[r2SCAN meta-GGA] BaMg2IrZn [P4/mmm, no. 123]: atomic volume = 25.5 Å^3/atom
[r2SCAN meta-GGA] CaAg2Zn [Pnma, no. 62]: density of states at the Fermi level = 0.43 per eV per atom
[r2SCAN meta-GGA] Mg8Pd2Sn3 [Cmmm], 119Sn Mössbauer spectrum: average Mössbauer isomer shift (IS) referenced to CaSnO3 or SnO2 = 2.20 mm/s
[r2SCAN+U] CsNaUCl6 [P-31c, no. 163]: energy above the ground-state hull = 13 meV/atom, volumetric mass density = 3.00 g cm⁻³
[r2SCAN meta-GGA] TiIr6Zn5 [Immm, no. 71]: calculated band-gap energy (incl. SOC) = 0.00 eV
[r2SCAN+U shifted to the HSE06 gap] AlUTiO6 [P-31c, no. 163]: E_onset (direct absorption, α = 1/μm) = 4.49 eV, calculated blueshift of the absorption onset from the bandgap = 0.94 eV, E_onset (direct absorption, α = 10/μm) = 4.87 eV, absorption coefficient at 589 nm from direct transitions = 0.00 per μm, photovoltaic efficiency limit of a 0.5 μm film from direct optical transitions = 0.1 %
[r2SCAN+rVV10 shifted to the HSE06 gap] CuSiO3 [Pmma, no. 51]: E_onset (direct absorption, α = 1/μm) = 4.51 eV, calculated blueshift of the absorption onset from the bandgap = 0.19 eV, E_onset (direct absorption, α = 10/μm) = 4.71 eV, absorption coefficient at 589 nm from direct transitions = 0.00 per μm, photovoltaic efficiency limit of a 0.5 μm film from direct optical transitions = 0.0 %
[r2SCAN+rVV10] K2NaInP2 [Ibam, no. 72]: me*[001] = 0.19 mₑ, me*[100] = 0.21 mₑ, electron effective mass along [010] = 0.21 mₑ
[r2SCAN meta-GGA] SrAg [Cmcm, no. 63]: calculated band-gap energy = 0.00 eV
[r2SCAN meta-GGA] La2Ta2O5Se2 [I4/mmm, no. 139] (remark: metallic, and in good metals electrons carry most of the heat): bulk/shear modulus ratio = 1.91, longitudinal wave velocity = 4.86 km/s, transverse wave speed cT = 2.70 km/s, mean acoustic wave velocity = 3.00 km/s, Debye temperature = 342 K, minimal lattice thermal conductivity (k_min) = 0.84 W/mK
[r2SCAN meta-GGA] Ni5Pt6Sn [Immm, no. 71]: density of states at the Fermi level = 0.92 per eV per atom
[r2SCAN+rVV10] Tl4Nd3TmS8 [R-3m, no. 166]: NN Tm–S separation = 2.74 Å, NN Nd–S separation = 2.83 Å, NN Tl–S separation = 3.20 Å
[r2SCAN meta-GGA] NbCo [Cmcm]: atomic volume = 14.4 Å^3/atom
[r2SCAN meta-GGA] Ti8Mo2Ir [C2/m, no. 12]: ε1 at 633 nm = 1.4, ε2 at 633 nm = 24
[r2SCAN meta-GGA] CsYSe3O8 [P-1, no. 2]: ΔEf = -1.65 eV per atom
[r2SCAN meta-GGA] Sc2CoCuC [P4/mmm, no. 123]: avg. Bader charge (Sc) = 1.62 e, avg. Bader charge (Co) = -0.27 e, avg. Bader charge (Cu) = -1.25 e, avg. Bader charge (C) = -1.72 e
[r2SCAN meta-GGA] HfNiPdZn [F-43m]: ΔEf = -0.51 eV per atom
[r2SCAN meta-GGA] Sc4SiC2Bi [P-6m2, no. 187]: DOS at EF with SOC = 0.31 per eV per atom
[r2SCAN + SOC] AlP [P42/mnm, no. 136]: magnitude of the valence-band spin splitting = 0.00 meV, spin-splitting parameter α of the valence band = 0.00 eV Å, conduction-band spin splitting = 0.00 meV, spin-splitting coefficient αCB = 0.00 eV Å
[r2SCAN meta-GGA] K2Zr(PO4)2 [P-3]: avg. Bader charge (K) = 0.89 e, avg. Bader charge (Zr) = 2.81 e, avg. Bader charge (P) = 3.88 e, avg. Bader charge (O) = -1.54 e
[r2SCAN meta-GGA] Sr5Ga2Sn5 [C2/m, no. 12]: R(450 nm) = 46 %, R(550 nm) = 47 %, R(633 nm) = 48 %, R(650 nm) = 48 %
[r2SCAN+rVV10] C14H9ClN2O2 [P21, no. 4]: bulk/shear modulus ratio = 2.74, longitudinal wave velocity = 3.31 km/s, transverse wave speed cT = 1.64 km/s, mean acoustic wave velocity = 1.84 km/s, Debye temperature = 252 K, minimal lattice thermal conductivity (k_min) = 0.78 W/mK
[HSE06 hybrid DFT] Ag2Mo3O10 [C2/m]: calculated lowest direct bandgap = 0.90 eV, calculated band-gap energy (incl. SOC) = 0.85 eV, calculated lowest direct energy gap with spin–orbit effects = 0.89 eV
[r2SCAN meta-GGA] Ca11Pd4In9 [Cmmm]: calculated band-gap energy = 0.00 eV